[PBEsol] Si diffusion along the Σ5 (310)[001] symmetric tilt grain boundary in fcc Rh (remark: the same calculation in r2SCAN missed its lab check): ΔE_seg (reference: most stable solute site in bulk Rh, negative = segregation favored) = -0.70 eV